First-principles data

At the r²SCAN+rVV10 level, LiAl2SbSe2 (space group I-4m2) shows a total magnetic moment per atom of 0.00 μB per atom.